Compound; Space group; System; Functional; Remark; Result
Cu0.25Ag0.75GaSe2; I-42d, #122; random alloy; r2SCAN meta-GGA; -; heat of formation -0.54 eV atom⁻¹
(1 0 0) Sn2Cu2Eu surface; C2/m, #12; top layer half a layer of Eu, then Sn; r2SCAN meta-GGA; -; mean tensile surface stress (τ_11 + τ_22)/2 -0.2 N/m
(1 0 1) RhMnSrGe2 surface; I-4m2, #119; top layer Mn, then Ge, Ge, Rh, Sr, Mn, Ge, Ge, Rh and Sr; r2SCAN meta-GGA; -; work function φ 4.31 eV
(0 0 1) orthorhombic-I hafnium(IV) oxide surface; Pbca, #61; top layer O, then O and Hf, from the bulk band edges; r2SCAN meta-GGA; -; valence band maximum below the vacuum level 8.35 eV
Nb0.75Cr0.25B2; P6/mmm; random alloy; r2SCAN meta-GGA; -; "mean nearest-neighbour Nb–B distance 2.43 Å; mean nearest-neighbour Cr–B distance 2.40 Å"
Ca2SiB2O7; P-421m; B on Si's site, in the growth that favours it most; r2SCAN with HSE06 band edges; further charges may be stable; "E_form at the VBM (q = +1) 1.99 eV; E_form at the VBM (q = 0) 1.60 eV; E_form at the VBM (q = -1) 3.34 eV"
ZrGeTe4; Cmc21, #36; I(Te), Wyckoff site 4a, (x, y, z) = (0, 0.22, 0.42), atomic chemical potentials minimizing the defect formation energy; r2SCAN+rVV10 with HSE06 band edges; -; defect formation energy at mid-gap 1.02 eV
Mo4TaSe10; P1, #1; -; r2SCAN+rVV10; -; electronic density of states N(E_F) with SO coupling 0.28 per eV per atom
(1 0 -1) calcium dioxide surface; C2/c, #15; top layer O, then Ca, from the bulk band edges; HSE06 hybrid DFT; -; electron affinity 0.85 eV
AgZnPO4; P21; interstitial Zn; HSE06 hybrid DFT; further charges may be stable; "(0/2+) thermodynamic transition level above the valence band edge 2.66 eV; (0/2+) thermodynamic transition level below the conduction band edge 1.23 eV"
theta-aluminum(III) oxide; -; C(O), Wyckoff position 4i (0.5, 0, 0.76); DD-RSH-CAM; further charges may be stable; "zero-phonon transition energy for electron capture by the q = +1 defect 4.97 eV; lattice relaxation energy for electron capture by the +1 charge state 1.75 eV; mean phonon energy E_ph for capture of an electron by the +1 charge state 90 meV; lower bound on the Huang–Rhys factor S for electron capture in charge state +1 19.5; configuration-coordinate crossing-point barrier for electron capture by the +1 charge state 1.48 eV; luminescence peak if a centre of charge +1 captures an electron radiatively 3.22 eV"
Ba2Sc2B4O11; C2/c, #15; K(Ba); DD-RSH-CAM; further charges may be stable; "(−/0) thermodynamic transition level above the valence band edge 1.94 eV; (−/0) thermodynamic transition level below the conduction band edge 5.71 eV"
(10-10) dimagnesium silicate surface; P-3m1, #164; top layer half a layer of Mg, then 2 O; r2SCAN meta-GGA; -; "occupied surface-state level above the bulk VBM 1.28 eV; energy of the lowest unoccupied surface state below the CBM 2.22 eV; mean tensile surface stress (τ_11 + τ_22)/2 -2.2 N/m"
Cd4MgSe5; I-4, #82; Se(i); r2SCAN+rVV10 with HSE06 band edges; -; "no. of unpaired e⁻ (charge +2) 0.00; no. of unpaired e⁻ (charge +1) 1; no. of unpaired e⁻ (charge 0) 0.00"
Zr6C3O2; C2/m, #12; -; r2SCAN meta-GGA; -; heat of formation -1.69 eV atom⁻¹
Ga3InO6; P-1, #2; H(i), at the allowed chemical potentials that minimize its formation energy; r2SCAN with HSE06 band edges; -; defect formation energy at mid-gap -0.35 eV
L12 FeNi3; Pm-3m; (110) surface, ending in FeNi over 2 Ni and, on the other side, ending in 2 Ni over FeNi; r2SCAN meta-GGA; -; "mean surface energy γ 2.64 J m⁻²; average tensile surface stress (τ_11 + τ_22)/2 1.6 N/m"
delafossite YCuO2; R-3m; Cl on O's site, in the growth that favours it most; r2SCAN with HSE06 band edges; further charges may be stable; defect formation energy at mid-gap 2.42 eV
wurtzite aluminium nitride; P63mc, #186; W(Al); DD-RSH-CAM; -; "(2+/3+) thermodynamic transition level above the valence band edge 2.02 eV; (2+/3+) thermodynamic transition level below the conduction band edge 4.45 eV; (+/2+) thermodynamic transition level above the valence band edge 2.59 eV; (+/2+) thermodynamic transition level below the conduction band edge 3.88 eV; (0/+) thermodynamic transition level above the valence band edge 4.72 eV; (0/+) thermodynamic transition level below the conduction band edge 1.75 eV"
aluminium tetraoxycarbide; Cmc21, #36; C(O), crystallographic site 4a located at 0, 0.2, 0.84; r2SCAN with HSE06 band edges; -; "no. of unpaired e⁻ (charge +4) 0.00; no. of unpaired e⁻ (charge +3) 1; no. of unpaired e⁻ (charge +2) 0.00; no. of unpaired e⁻ (charge +1) 1; no. of unpaired e⁻ (charge 0) 0.00; no. of unpaired e⁻ (charge -1) 1"
PtZrSi; Pnma, #62; dilute Y solute; r2SCAN meta-GGA; it replaces Zr; "dissolution enthalpy under solute-saturated conditions 0.48 eV; volume change of the host lattice 5.2 Å³ per solute atom"
(1 1 0) Ni2ZnO4 surface; I41/a, #88; top layer O, then Ni2O2; r2SCAN meta-GGA; -; work function φ 6.07 eV
LaAsO4; I41/a; Zr on La's site; HSE06 hybrid DFT; -; "(−/+) thermodynamic transition level above the valence band edge 4.05 eV; (−/+) thermodynamic transition level below the conduction band edge 2.23 eV"
4H-carborundum; -; V(C)–Al(Si) pair; r2SCAN meta-GGA; -; "(0/+) thermodynamic transition level above the valence band edge 1.56 eV; (−/0) thermodynamic transition level above the valence band edge 2.09 eV; (2−/−) thermodynamic transition level above the valence band edge 2.56 eV"
stannite CZGeS; -; Li(Zn), at the allowed chemical potentials that minimize its formation energy; r2SCAN with HSE06 band edges; -; defect formation energy at mid-gap 0.06 eV
(11-20) Ge3TeSe2 surface; P3m1, #156; top layer Ge3TeSe2, then Ge3TeSe2, from the bulk band edges; HSE06 hybrid DFT; -; electron affinity 4.05 eV
molybdenite (moly disulfide); P63/mmc, #194; O(S)–Cl(S) pair; HSE06 hybrid DFT; shallow levels aren't counted; "most positive stable charge state 1 e; q_min (most negative stable charge) 0 e"
FrAlN4H8; P4/n, #85; -; r2SCAN+rVV10; -; "first-neighbor distance r(N–H) 1.01 Å; first-neighbor distance r(Al–N) 1.85 Å; first-neighbor distance r(Fr–N) 3.45 Å"
V0.5Mo0.5P4; C2/c; random alloy; r2SCAN meta-GGA; -; "mean absolute spin magnetic moment within Mo atomic spheres 0.13 μB; mean absolute spin magnetic moment within V atomic spheres 1.39 μB"
BaGa2Ge2O8; P21/c; Co on Ga's site, site 4e at 0.43 0.08 0.73; r2SCAN with HSE06 band edges; further charges may be stable; "no. of unpaired e⁻ (charge +1) 5; no. of unpaired e⁻ (charge 0) 4; no. of unpaired e⁻ (charge -1) 3"
(0 1 0) Sr4Te3Se surface; P2/c, #13; top layer Sr2Te2, then Sr2TeSe, from the bulk band edges; HSE06 hybrid DFT; -; valence band maximum below the vacuum level 5.06 eV
BaZr0.619Sn0.381O3; Pm-3m, #221; random alloy; r2SCAN meta-GGA; -; heat of formation -3.18 eV atom⁻¹